First-principles data

When SrNiGa6 (P4/mmm) is calculated with GGA-PBEsol, the volume is 18 Å³/atom.
When Mg2Al (P2_1/m, No. 11) is calculated with LDA (VWN) (remark: doubtful: it includes the strain energy of another functional's geometry), the energy relative to the C2/c structure is 9.63 meV/atom.
When Nb5MnRh4 (P4/mmm) is calculated with r2SCAN+rVV10, the energy of formation is -0.3 eV/atom.
When Sb2Se2Te (R-3m) (-1% uniaxial strain along [11-20]) is calculated with DD-RSH-CAM+SOC, the calculated smallest direct gap is 0.519 eV.
When CoAu2AgIn (P3m1, No. 156) is calculated with MACE-MPA-0 (machine-learned potential), the lowest optical phonon at the zone centre (negative if imaginary) is 53.52 cm⁻¹.
We ran BEEF-vdW on IrIn2BiO8 (Cmmm) (-1.6% biaxial strain in the (001) plane) and found that its calculated band gap is 0.0 eV.
We ran HSE06+D3 on C4H6Cl10Ge4 (P-1, No. 2) (-0.5% uniaxial strain along [010]) and found that its volume is 21 Å³/atom.
When CsTcF6 (R-3m) is calculated with MACE-MPA-0 (machine-learned potential), the volume is 20 Å³/atom.
When Ce4CuPt3In2 (Amm2, No. 38) is calculated with GGA-PBEsol, the bulk modulus is 100 GPa.
When TaCo2Al5 (I4/mmm, No. 139) is calculated with GGA-PBEsol, the energy of formation is -0.5 eV/atom.
When WSe3 (P-421m) is calculated with LDA (remark: doubtful: it includes the strain energy of another functional's geometry), the energy relative to the P4/mbm structure is 84.05 meV/atom.
When Ir7Sn (Fm-3m, No. 225) (on the lattice of Pt7Sn) is calculated with PET-OMat-S (machine-learned potential), the longitudinal speed of sound in a polycrystal is 4.462 km/s, the transverse speed of sound in a polycrystal is 2.551 km/s and the elastic Debye temperature is 334.0 K.
We ran GGA-PBEsol on Bi4As3Se (Pm, No. 6) and found that its lowest optical phonon at the zone centre (negative if imaginary) is 32.54 cm⁻¹.
We ran LDA on MgLa2HfO6 (R-3, No. 148) and found that its volume is 13 Å³/atom.
We ran PET-MAD-S 1.6+D3(BJ) (machine-learned potential) on HfPtS4 (P1, No. 1) (at 3 GPa) (remark: doubtful) and found that its volume is 19 Å³/atom.
We ran r²SCAN on Nb2Ge (I4/mmm, No. 139) and found that its volume is 17 Å³/atom.